First-principles data

tungsten at the coincidence-lattice interface between Rh(111) and the N-terminated (000-1) face of wurtzite-structure AlN, most compressed Rh site substituted (one solute per 0.75 nm²), 4:3 commensurate cells, misorientation 30°, AlN strains -0.1% and -0.1% by r²SCAN (remark: not checked against measurements; an idealized interface, with no sites tried inside the AlN) -> solute binding energy relative to a substitutional site in bulk Rh, negative if bound 0.16 eV
4H-SiC, complex formed by a B-for-C substitution and a Ge-for-Si substitution (BC–GeSi), 4H polytype, charge 0, spin 1/2, on the hexagonal site of Si and the quasi-cubic site of C, about C1 symmetry, nucleus: Ge with 3 C at 1.94 to 1.99 Å and 1 B at 2.01 Å, part of the defect, 2.01 Å from the atom with the most spin by PBEsol on HSE06 geometries (remark: the isotropic part lacks core polarization) -> ⁷³Ge isotropic HF parameter a -3.95 MHz, ⁷³Ge dipolar hyperfine constant T (A∥ = a_iso + 2T) -5.02 MHz
hydroxylated α-cristobalite SiO2(101) (single silanols, 4.9 OH/nm²), reaction O-AlMeCl* + H2O → O-AlMe(OH)* + HCl (co-reactant's ligand exchange; following O-H* + AlMe2Cl → O-AlMeCl* + CH4; the grafted Al is bonded to one O and one OH of the surface), in-plane supercell area of 1.63 nm² by HSE06-D3(BJ)//r2SCAN+rVV10 (remark: r2SCAN+rVV10 missed its lab check on barriers; a higher saddle may lie on the way) -> forward barrier from the adsorbed state 1.37 eV, relative energy of the TS (separated reactants = 0) 0.26 eV, barrier for the reverse step from an intermediate 0.38 eV
cubic Y2O3 in Ia-3, Ca on Y's site, on the Y site with 6 O neighbours at a mean 2.28 Å, net spin 2 μB at charge +1 and 1 μB at charge 0 by DD-r2SCAN (remark: the same atoms are lower as another defect; such values missed their lab check) -> accepting-mode phonon energy ħΩ for charge state +1, along the +1/0 configuration coordinate 31 meV, ΔE_rel at q = 0, initial geometry q = +1 1.40 eV, S (q = 0, from the q = +1 geometry) 35, accepting-mode phonon energy ħΩ for charge state 0, along the +1/0 configuration coordinate 36 meV, photoluminescence linewidth at 0 K for recombination of a conduction-band electron with the defect in charge state +1 0.57 eV
amorphous Ga-Zn oxide (Ga:Zn = 1:5), Zn atom (neighbours O at 1.97, 2.00 and 2.04 Å; H at 1.67 Å; nearest metal Zn at 2.83 Å; 1.67 Å from the defect) at an O vacancy holding one H (charge 0; as H on metal; the missing O was bonded to 1 Ga and 2 Zn; nearest metals Ga at 1.8 Å, Zn at 1.9 Å, Zn at 1.9 Å, Zn at 3.2 Å and Zn at 3.3 Å) by HSE06 on r2SCAN geometries (remark: not checked against measurements; a learned potential made the glass; it may ionize in a larger cell; the isotropic part lacks core polarization; this form is never the stable one in HSE06) -> ⁶⁷Zn isotropic hf coupling -10.4 MHz, principal ⁶⁷Zn hyperfine coupling constant of smallest magnitude -7.1 MHz, ⁶⁷Zn hyperfine coupling Ayy (intermediate-magnitude principal value) -11.3 MHz, ⁶⁷Zn hyperfine coupling Azz (largest-magnitude principal value) -12.8 MHz
amorphous In-Zn-O with In:Zn = 1:3, Zn atom (bonded to 4 O; 2.92 Å from the defect) at interstitial H (charge -1; as a hydroxyl; nearest metals Zn at 2.5 Å, Zn at 2.6 Å, Zn at 2.7 Å, Zn at 2.7 Å and In at 2.9 Å) by LAK on r2SCAN geometries (remark: such values missed their lab check; a learned potential made the glass; it may ionize in a larger cell; metals trap two of the electrons, and in HSE06 such forms are almost never as stable as charge +1; includes a lasting rearrangement of the glass; the sign means little, as η is near 1) -> ⁶⁷Zn C_Q 22.9 MHz
Zn0.67Mg0.33O with 4.17% cation-site Ca doping in the layered-hexagonal (h-BN-type) phase, layers held planar, zero external stress, random alloy modelled by one Zn30Mg16Ca2O48 SQS by r2SCAN+rVV10 (remark: not checked against measurements) -> energy above the wurtzite phase 36.9 meV per formula unit
amorphous In-Ga-Zn oxide (In:Ga:Zn = 1:3:6), Zn atom (neighbours O at 1.92, 2.00 and 2.45 Å; H at 1.61 Å; nearest metal Zn at 2.75 Å; 1.61 Å from the defect) at an O vacancy with one H 2.5 Å away (charge -1; as H on metal; the missing O was bonded to 1 Ga and 2 Zn; the metals nearest to the vacant site are Zn at 1.3 Å, Ga at 1.7 Å, Ga at 2.8 Å, Zn at 2.9 Å and Zn at 3.4 Å) by HSE06 ΔSCF on r2SCAN geometries (remark: not checked against measurements; a learned potential made the glass; metals trap two of the electrons, and in HSE06 such forms are almost never as stable as charge +1; without the cell's charged background, about 0.2 eV higher per unit of positive charge) -> Zn 2p binding energy relative to the average for zinc in the defect-free film 0.38 eV
clean m-HfO2(001), C atom (bonded to 2 F and C, and to O of the surface) of intact adsorbed hexafluorobutadiene, at a coverage of 0.95/nm² by HSE06 ΔSCF on r2SCAN+rVV10 geometries (remark: not checked against measurements; the surface is metastable, as it has a lower form; at best metastable, as a reacted form is lower; a bond of the surface opens; less sure, as electrons probably drifted into a level that the hole pulls down) -> ΔEB(C 1s) relative to C coordinated by 2 F and one C in C4F6 gas 0.75 eV
bixbyite In2O3 in Ia-3, Rh on In's site, charge +1, spin 1/2, on the In site with 6 O at a mean 2.18 Å, about Ci symmetry by PBEsol on HSE06 geometries -> net spin magnetization summed over all In sites 0.02 electrons, net spin magnetization summed over all O sites 0.38 electrons, net spin magnetization summed over all Rh sites 0.59 electrons
gaseous PMe2(NiPr2), name: (diisopropylamino)dimethylphosphine by binary-encounter-Bethe (BEB) theory on Hartree-Fock orbitals with an ωB97M-V threshold (remark: not checked against measurements) -> electron energy at the peak of the ionisation cross section 74 eV
CCCC(C)O on the (101) face of Al/Cu-terminated θ-CuAl2 by RPBE//rev-vdW-DF2 (remark: the same calculation in rev-vdW-DF2 missed its lab check) -> formation energy relative to CH4(g), H2O(g) and H2(g) 10.81 eV
amorphous In-Zn-O with In:Zn = 2:1, O atom (bonded to 3 In and 1 Zn at 1.99 to 2.31 Å), no defects, quench #8 by r2SCAN with semicore states (remark: such values missed their lab check; a learned potential made the glass; the sign means little, as η is near 1) -> electric quadrupole coupling constant C_Q of the O-17 nucleus 2.53 MHz
aqueous cleavage of the Ge-Si bond of Ge(OH)-Si at a corner of a ten-atom cage cut from silicon and capped with H, as on a (111) face, with Si elsewhere (a cluster model of SiGe) by HF2⁻, 3 additional explicit water molecules, 1 M etchant, direct pathway without adduct formation by ωB97M-V/SMD//B3LYP-D4 (remark: this method missed its lab check; a lower path may exist; ωB97M-V's barriers for Ge and SiGe are far above those from measured etch rates) -> Gibbs free energy barrier at 25 °C (largest rise from the reactants or any preceding minimum) 145.1 kJ/mol, log10 k (Eyring, per bond, k in s⁻¹, 25 °C, 1 M etchant) -12.6, log_10 of the second-order transition-state theory rate constant per bond in M⁻¹ s⁻¹ (25 °C, dilute limit) -12.6
amorphous Ga-Zn-O with Ga:Zn = 2:1, Zn atom (with a share of the trapped electrons; neighbours O at 1.98, 2.02 and 2.09 Å; nearest metal Ga at 2.37 Å; 3.27 Å from the defect) at interstitial H (charge -1; as a hydroxyl; nearest metals Ga at 2.4 Å, Ga at 2.4 Å, Ga at 2.6 Å, Ga at 2.9 Å and Ga at 3.0 Å) by LAK ΔSCF on r2SCAN geometries (remark: not checked against measurements; a learned potential made the glass; metals trap two of the electrons; includes a lasting rearrangement of the glass; without the cell's charged background, about 0.2 eV higher per unit of positive charge) -> Zn 2p binding energy relative to the average for zinc in the defect-free film -0.27 eV
amorphous Ga-Zn-O with Ga:Zn = 1:1, O atom (bonded to 1 Ga and 2 Zn; 3.93 Å from the defect) at an O vacancy (charge +2; the missing O was bonded to 2 Ga and 1 Zn; nearest metals Ga at 2.0 Å, Ga at 2.1 Å, Zn at 2.1 Å, Ga at 2.2 Å and Ga at 3.2 Å) by r²SCAN (remark: such values missed their lab check; a learned potential made the glass; includes a lasting rearrangement of the glass) -> electric quadrupole coupling constant C_Q of the O-17 nucleus 5.54 MHz, quadrupole asymmetry parameter η 0.37